Calculations on Cs2PtGe (Cmcm) with r2SCAN+rVV10 yield a spin polarisation of the current, negative for the minority spin of 0.0 %, a root-mean-square Fermi velocity of 2.55 10⁵ m/s, a lowest plasma frequency of any direction of 0.81 eV, a resistivity times mean free path of 73.0 10⁻¹⁶ Ω m², a resistivity times mean free path, along the best axis of 36.4 10⁻¹⁶ Ω m² and a resistivity times mean free path, along the worst axis of 146.9 10⁻¹⁶ Ω m².
Calculations on RhScGe (P-62m) with r2SCAN meta-GGA yield a spin polarisation of the current, negative for the minority spin of 0.0 %, a lowest plasma frequency of any direction of 1.57 eV, a highest plasma frequency of any direction of 6.73 eV, a resistivity times mean free path of 17.9 10⁻¹⁶ Ω m², a resistivity times mean free path, along the best axis of 6.9 10⁻¹⁶ Ω m² and a resistivity times mean free path, along the worst axis of 88.2 10⁻¹⁶ Ω m².
With r2SCAN+rVV10, we obtain for Pt2CsGe2 (I4/mmm) a spin polarisation of the current, negative for the minority spin of 0.0 %, a root-mean-square Fermi velocity of 5.60 10⁵ m/s, a lowest plasma frequency of any direction of 1.73 eV, a resistivity times mean free path of 24.6 10⁻¹⁶ Ω m², a resistivity times mean free path, along the best axis of 18.1 10⁻¹⁶ Ω m² and a resistivity times mean free path, along the worst axis of 88.6 10⁻¹⁶ Ω m².
Calculations on Li3Al2 (R-3m) with r2SCAN+rVV10 yield a spin polarisation of the current, negative for the minority spin of 0.0 %, a root-mean-square Fermi velocity of 9.78 10⁵ m/s, a lowest plasma frequency of any direction of 5.14 eV, a resistivity times mean free path of 16.9 10⁻¹⁶ Ω m², a resistivity times mean free path, along the best axis of 16.1 10⁻¹⁶ Ω m² and a resistivity times mean free path, along the worst axis of 18.9 10⁻¹⁶ Ω m².
Calculations on Tl3Hg (R-3m) with r2SCAN+rVV10 yield a spin polarisation of the current, negative for the minority spin of 0.0 %, a root-mean-square Fermi velocity of 11.95 10⁵ m/s, a lowest plasma frequency of any direction of 7.66 eV, a resistivity times mean free path of 9.2 10⁻¹⁶ Ω m², a resistivity times mean free path, along the best axis of 7.8 10⁻¹⁶ Ω m² and a resistivity times mean free path, along the worst axis of 10.1 10⁻¹⁶ Ω m².
With r2SCAN+rVV10, we obtain for RhLaNaH6 (F-43m) a spin polarisation of the current, negative for the minority spin of 0.0 %, a root-mean-square Fermi velocity of 4.48 10⁵ m/s, a lowest plasma frequency of any direction of 2.83 eV, a resistivity times mean free path of 27.5 10⁻¹⁶ Ω m², a resistivity times mean free path, along the best axis of 27.5 10⁻¹⁶ Ω m² and a resistivity times mean free path, along the worst axis of 27.5 10⁻¹⁶ Ω m².
Calculations on IrScSi (Pnma) with r2SCAN meta-GGA yield a spin polarisation of the current, negative for the minority spin of 0.0 %, a lowest plasma frequency of any direction of 1.50 eV, a highest plasma frequency of any direction of 2.10 eV, a resistivity times mean free path of 41.3 10⁻¹⁶ Ω m², a resistivity times mean free path, along the best axis of 35.0 10⁻¹⁶ Ω m² and a resistivity times mean free path, along the worst axis of 63.0 10⁻¹⁶ Ω m².
With r2SCAN meta-GGA, we obtain for Ni3YKAs3O (P4/nmm) a spin polarisation of the current, negative for the minority spin of 0.0 %, a lowest plasma frequency of any direction of 0.54 eV, a highest plasma frequency of any direction of 5.26 eV, a resistivity times mean free path of 14.1 10⁻¹⁶ Ω m², a resistivity times mean free path, along the best axis of 9.5 10⁻¹⁶ Ω m² and a resistivity times mean free path, along the worst axis of 907.2 10⁻¹⁶ Ω m².